- Ba(SCN)2 (C2/c), (11-1) surface, ending in S over C, from the bulk band edges: HSE06 electron affinity 2.00 eV
- Zr$_3$CN$_2$ (Immm), neutral zirconium vacancy (V$_{Zr}$), site 2a at 0 0 0, Zr-rich: r2SCAN unrelaxed formation energy 5.41 eV, change of net moment 0.0 μB
- SrSnO3 (Imma), Sn on Sr's site: DD-RSH-CAM (remark: further charges may be stable; The perfect crystal gains by a distortion that a defect or a carrier set off in another calculation, so it is probably unstable at 0 K, and these numbers are for the undistorted form) transition level above valence band (+2/0) 3.26 eV, transition level below conduction band (+2/0) 1.56 eV
- indium(III) bromide (R$\bar{3}$), indium vacancy (V$_{In}$): HSE06 transition level above valence band (+1/0) 1.25 eV, transition level below conduction band (+1/0) 2.56 eV, transition level above valence band (0/-1) 1.74 eV, transition level below conduction band (0/-1) 2.07 eV, transition level above valence band (-1/-3) 2.38 eV, transition level below conduction band (-1/-3) 1.42 eV
- La$_6$SnP$_4$ (100) surface (Cmcm), La$_6$SnP$_4$-terminated, with La$_6$SnP$_4$ beneath: r2SCAN+rVV10 tensile surface stress averaged over directions 0.4 N/m
- bulk Janus 2H-molybdenum sulfide selenide, nitrogen replacing selenium (N$_{Se}$), in the growth that favours it most: r2SCAN+rVV10 with HSE06 band edges formation energy with Fermi level at valence band top (charge 0) 1.48 eV, formation energy with Fermi level at valence band top (charge -1) 1.73 eV
- Cu$_6$TaNbSe$_8$ (F$\bar{4}$3m), selenium vacancy (V$_{Se}$), site 16e at 0.62 0.62 0.62: r2SCAN with HSE06 band edges transition level above valence band (+1/0) 0.94 eV, transition level below conduction band (+1/0) 1.36 eV, transition level above valence band (0/-1) 2.03 eV, transition level below conduction band (0/-1) 0.27 eV
- V$_6$PtGa (110) surface (Pm$\bar{3}$), terminated by half a layer of V, with 2 V and PtGa beneath: r2SCAN moment within spheres of topmost atoms (V) 1.38 μB
- Ba$_4$SeS$_3$ (Cmmm), promethium replacing barium (Pm$_{Ba}$), site 4g at 0.24 0 0: r2SCAN+rVV10 with HSE06 band edges (remark: further charges may be stable; 4f levels left out) transition level above valence band (+1/0) 2.96 eV, transition level below conduction band (+1/0) 0.04 eV
- Ba$_2$Ni$_5$Ge$_4$ (20$\bar{1}$) surface (C2/m), Ni-terminated, with Ba beneath: r2SCAN tensile surface stress averaged over directions 0.7 N/m
- Ba5Cd2Sb4O2 (C2/m), (010) surface, ending in Ba5Cd2Sb4O2 over Ba5Cd2Sb4O2, from the bulk band edges: r2SCAN+rVV10 ionization potential 3.15 eV
- cassiterite (tin dioxide), indium–nitrogen complex (In$_{Sn}$–N$_{O}$): HSE06 (remark: N_O(+4) may not be converged; the host may rearrange around N_O(+4)) binding energy (positive if they attract) (In_Sn(-1) + N_O(+4) → In_Sn–N_O(+3)) 2.68 eV
- Sc2MgPd4Al (P4/mmm), (001) surface, ending in half a plane of ScMg over 2 Pd: r2SCAN work function 2.83 eV
- wolframite-type ScNbO4 (P2/c), Nb on Sc's site: DD-RSH-CAM emission width at 300 K (hole capture at charge +1) 0.72 eV
- Sr$_x$Ba$_{1-x}$NbO$_3$ (x = 0.25) (Pm$\bar{3}$m), chemically disordered alloy: r2SCAN mean nearest neighbour distances (Sr–O) 2.86 Å, mean nearest neighbour distances (Ba–O) 2.90 Å
- CuNi$_3$O$_4$ (010) surface (Cmmm), CuNiO$_2$-terminated, with O beneath, from the bulk band edges: HSE06 ionization potential 4.60 eV
- Ni$_2$HfSb (P6$_3$/mmc), isolated Pt impurity: r2SCAN (remark: it replaces Ni) heat of solution at saturation 0.57 eV, change of volume 7.4 Å³ per solute atom
- PbSb2O6-type strontium metaantimonate (10$\bar{1}$1) surface (P$\bar{3}$1m), O-terminated, with O and Sb beneath, from the bulk band edges: HSE06 ionization potential 8.75 eV
- stannous sulfate (001) surface (Pnma), O-terminated, with O and S beneath: r2SCAN+rVV10 tensile surface stress averaged over directions 0.2 N/m
- CsNiI$_3$ (11$\bar{2}$0) surface (P6$_3$/mmc), terminated by half a layer of CsNiI, with I beneath: r2SCAN+U+rVV10 computed gap at face 1.08 eV
- YScO2S (P4mm), (100) surface, ending in half a plane of YO over ScOS: r2SCAN outer atoms move out from slab middle (Y) -0.30 Å, outer atoms move out from slab middle (O) -0.02 Å
- SrLaAsSe (R3m), self-trapped hole (STH): r2SCAN+rVV10 (remark: no self-trapped carrier was found) trapping energy 0.00 eV
- Ru$_2$TiSi (100) surface (Fm$\bar{3}$m), terminated by half a layer of Ru, with TiSi beneath: r2SCAN tensile surface stress averaged over directions 3.6 N/m
- ScOCl (Pmmn), O vacancy: r2SCAN+rVV10 with HSE06 band edges zero phonon line (electron capture at charge +2) 3.25 eV, relaxation energy (electron capture at charge +2) 0.99 eV, mean phonon energy (electron capture at charge +2) 50 meV, lower bound on the Huang Rhys factor (electron capture at charge +2) 19.8, classical barrier to nonradiative capture (electron capture at charge +2) 1.29 eV, emission peak if radiative (electron capture at charge +2) 2.26 eV